First-principles data

At the rev-vdW-DF2 level, Pt$_{3}$SSe$_{2}$Te$_{3}$ (space group P3m1) shows an average volume per atom of 23.3 Å^3/atom.
According to r2SCAN, PbCdAg$_{2}$Te$_{4}$ (space group I-42m) has an average volume per atom of 34.8 Å^3/atom.
According to PBEsol, Be2Zn (space group Fd-3m) has an average volume per atom of 9.7 Å^3/atom.
At the r2SCAN level, Pb5S2Se3 (space group I4/mmm) shows an average volume per atom of 28.4 Å^3/atom.
At the PBEsol level, Cu2ZnPbS4 (space group I-4) shows an average volume per atom of 20.2 Å^3/atom.
According to rMS-RPBEl, Ga$_{2}$In$_{2}$NSb$_{3}$ (space group Pmm2) has an average volume per atom of 26.7 Å^3/atom.
According to HSE06, CaGeSi (space group Imma) has an average volume per atom of 19.9 Å^3/atom.
At the LDA level, NiPt$_{2}$Hf (space group P4/mmm) shows an average volume per atom of 14.4 Å^3/atom.